Simulation summary

Within r2SCAN + T-matrix and Boltzmann transport, I replacing C in 4H-silicon carbide (4H, hex. C site, net charge +3, 1E+20 defects/cc, excl. free-carrier scattering, orientation avg.) (remark: this method missed its lab check on dopants that give free carriers; the defect's scattering is probably a little low) is found to have a LTC at 300 K with the defect modelled solely by changes in interatomic force constants of 265 W/(m·K).